Within binary-encounter-Bethe (BEB) theory on Hartree-Fock orbitals with an ωB97M-V threshold, gaseous HCHO (name: formaldehyde) is found to have a total electron-impact ionization cross section at the peak of 3.83 Å².

gaseous V(SH)4 (name: tetrakis(sulfanyl)vanadium) was studied in binary-encounter-Bethe (BEB) theory on Hartree-Fock orbitals with an ωB97M-V threshold (remark: not checked against measurements; its ionization threshold is unsure; Hartree-Fock's electronic state may differ from DFT's), where its total electron-impact ionization cross section at the peak equals 18.5 Å² and its electron energy at the ionization cross section maximum equals 66 eV.

Within binary-encounter-Bethe (BEB) theory on Hartree-Fock orbitals with an ωB97M-V threshold, gaseous SeO (name: selenium monoxide) (remark: not checked against measurements) is found to have a total electron-impact ionization cross section at the peak of 5.03 Å² and an electron energy at the ionization cross section maximum of 74 eV.

gaseous CH2FCl (name: chlorofluoromethane) was studied in binary-encounter-Bethe (BEB) theory on Hartree-Fock orbitals with an ωB97M-V threshold, where its total electron-impact ionization cross section at the peak equals 6.29 Å².

gaseous Sr(OH) (name: hydroxostrontium) was studied in binary-encounter-Bethe (BEB) theory on Hartree-Fock orbitals with an ωB97M-V threshold (remark: not checked against measurements), where its total electron-impact ionization cross section at the peak equals 7.40 Å² and its electron energy at the ionization cross section maximum equals 39 eV.

gaseous NiCl2(SMe2) (name: dichloro(dimethyl sulfide)nickel) was studied in binary-encounter-Bethe (BEB) theory on Hartree-Fock orbitals with an ωB97M-V threshold (remark: not checked against measurements; its ionization threshold is unsure; Hartree-Fock's electronic state may differ from DFT's), where its total electron-impact ionization cross section at the peak equals 17.4 Å² and its electron energy at the ionization cross section maximum equals 75 eV.

Within binary-encounter-Bethe (BEB) theory on Hartree-Fock orbitals with an ωB97M-V threshold, gaseous WMe (name: methyltungsten) (remark: not checked against measurements; Hartree-Fock's electronic state may differ from DFT's) is found to have a total electron-impact ionization cross section at the peak of 9.93 Å² and an electron energy at the ionization cross section maximum of 61 eV.

gaseous MoOCl4 (name: tetrachlorooxomolybdenum) was studied in binary-encounter-Bethe (BEB) theory on Hartree-Fock orbitals with an ωB97M-V threshold (remark: not checked against measurements; Hartree-Fock's electronic state may differ from DFT's), where its total electron-impact ionization cross section at the peak equals 16.2 Å² and its electron energy at the ionization cross section maximum equals 78 eV.

Within binary-encounter-Bethe (BEB) theory on Hartree-Fock orbitals with an ωB97M-V threshold, gaseous HfCpCl3 (name: trichloro(cyclopentadienyl)hafnium) (remark: not checked against measurements; Hartree-Fock's electronic state may differ from DFT's) is found to have a total electron-impact ionization cross section at the peak of 22.6 Å² and an electron energy at the ionization cross section maximum of 74 eV.

Within binary-encounter-Bethe (BEB) theory on Hartree-Fock orbitals with an ωB97M-V threshold, gaseous AlCl(OiPr) (name: chloro(isopropoxo)aluminium) (remark: not checked against measurements) is found to have a total electron-impact ionization cross section at the peak of 15.0 Å² and an electron energy at the ionization cross section maximum of 74 eV.

Within binary-encounter-Bethe (BEB) theory on Hartree-Fock orbitals with an ωB97M-V threshold, gaseous Hf(OtBu)3 (name: tris(tert-butoxo)hafnium) (remark: not checked against measurements; Hartree-Fock's electronic state may differ from DFT's) is found to have a total electron-impact ionization cross section at the peak of 39.6 Å² and an electron energy at the ionization cross section maximum of 78 eV.

gaseous GaMe2 (name: dimethylgallium) was studied in binary-encounter-Bethe (BEB) theory on Hartree-Fock orbitals with an ωB97M-V threshold (remark: not checked against measurements), where its total electron-impact ionization cross section at the peak equals 9.51 Å² and its electron energy at the ionization cross section maximum equals 70 eV.

gaseous Hf(OMe)4(NHMe2) (name: (dimethylamine)tetramethoxohafnium) was studied in binary-encounter-Bethe (BEB) theory on Hartree-Fock orbitals with an ωB97M-V threshold (remark: not checked against measurements; Hartree-Fock's electronic state may differ from DFT's), where its total electron-impact ionization cross section at the peak equals 29.8 Å² and its electron energy at the ionization cross section maximum equals 82 eV.

gaseous Al(NEt2) (name: (diethylamido)aluminium) was studied in binary-encounter-Bethe (BEB) theory on Hartree-Fock orbitals with an ωB97M-V threshold (remark: not checked against measurements), where its total electron-impact ionization cross section at the peak equals 16.3 Å² and its electron energy at the ionization cross section maximum equals 68 eV.

Within binary-encounter-Bethe (BEB) theory on Hartree-Fock orbitals with an ωB97M-V threshold, gaseous Co(CO) (name: carbonylcobalt) (remark: not checked against measurements; Hartree-Fock's electronic state may differ from DFT's; spin-contaminated) is found to have a total electron-impact ionization cross section at the peak of 5.96 Å² and an electron energy at the ionization cross section maximum of 88 eV.

gaseous W(CO)(NH3) (name: ammine(carbonyl)tungsten) was studied in binary-encounter-Bethe (BEB) theory on Hartree-Fock orbitals with an ωB97M-V threshold (remark: not checked against measurements; Hartree-Fock's electronic state may differ from DFT's), where its total electron-impact ionization cross section at the peak equals 12.4 Å² and its electron energy at the ionization cross section maximum equals 66 eV.

Within binary-encounter-Bethe (BEB) theory on Hartree-Fock orbitals with an ωB97M-V threshold, gaseous SH(NEtMe) (name: (ethylmethylamido)hydridosulfur) (remark: not checked against measurements) is found to have a total electron-impact ionization cross section at the peak of 14.1 Å² and an electron energy at the ionization cross section maximum of 73 eV.

Within binary-encounter-Bethe (BEB) theory on Hartree-Fock orbitals with an ωB97M-V threshold, gaseous C2F3 (name: trifluorovinyl radical) is found to have a total electron-impact ionization cross section at the peak of 5.76 Å².

gaseous HfMeF (name: fluoro(methyl)hafnium) was studied in binary-encounter-Bethe (BEB) theory on Hartree-Fock orbitals with an ωB97M-V threshold (remark: not checked against measurements; Hartree-Fock's electronic state may differ from DFT's; the spin-orbit correction may lower a closed shell slightly too much), where its total electron-impact ionization cross section at the peak equals 8.99 Å² and its electron energy at the ionization cross section maximum equals 68 eV.

Within binary-encounter-Bethe (BEB) theory on Hartree-Fock orbitals with an ωB97M-V threshold, gaseous RuI(CO)4 (name: tetracarbonyliodoruthenium) (remark: not checked against measurements; Hartree-Fock's electronic state may differ from DFT's) is found to have a total electron-impact ionization cross section at the peak of 19.2 Å² and an electron energy at the ionization cross section maximum of 81 eV.

gaseous RuO(OH)2 (name: dihydroxooxoruthenium) was studied in binary-encounter-Bethe (BEB) theory on Hartree-Fock orbitals with an ωB97M-V threshold (remark: not checked against measurements; Hartree-Fock's electronic state may differ from DFT's; a ground state's spin is unsure), where its total electron-impact ionization cross section at the peak equals 9.03 Å² and its electron energy at the ionization cross section maximum equals 97 eV.

gaseous SnMe3(CF3) (name: trimethyl(trifluoromethyl)tin) was studied in binary-encounter-Bethe (BEB) theory on Hartree-Fock orbitals with an ωB97M-V threshold (remark: not checked against measurements), where its total electron-impact ionization cross section at the peak equals 16.2 Å² and its electron energy at the ionization cross section maximum equals 83 eV.

Within binary-encounter-Bethe (BEB) theory on Hartree-Fock orbitals with an ωB97M-V threshold, gaseous MnI2 (name: manganese diiodide) (remark: not checked against measurements; its ionization threshold is unsure; Hartree-Fock's electronic state may differ from DFT's) is found to have a total electron-impact ionization cross section at the peak of 13.7 Å² and an electron energy at the ionization cross section maximum of 54 eV.

Within binary-encounter-Bethe (BEB) theory on Hartree-Fock orbitals with an ωB97M-V threshold, gaseous SbH2Et (name: ethyldihydridoantimony) (remark: not checked against measurements) is found to have a total electron-impact ionization cross section at the peak of 11.1 Å² and an electron energy at the ionization cross section maximum of 63 eV.